[LAK on r2SCAN geometries] InGaZnO4 (amorphous), Ga atom (with a share of the trapped electrons; neighbours O at 1.89, 1.92, 1.95 and 1.96 Å; nearest metal In at 2.62 Å; 1.95 Å from the defect) at an O vacancy (charge 0; the missing O was bonded to 2 In and 2 Ga; nearest metals In at 1.6 Å, Ga at 2.0 Å, Ga at 2.4 Å, In at 2.6 Å and Zn at 2.9 Å) (remark: such values missed their lab check; a learned potential made the glass): quadrupole coupling C_Q of ⁷¹Ga = 29.8 MHz, field-gradient asymmetry η = 0.57